Simulation summary

| Compound | Space group | Method | Remark | Mixing energy relative to NbMn and NbFe in the Pm-3m structure [meV/atom] |
|---|---|---|---|---|
| Fe3MnNb4 | Im-3m | RPA@PBEsol | doubtful: it includes the strain energy of another functional's geometry | 7.108 |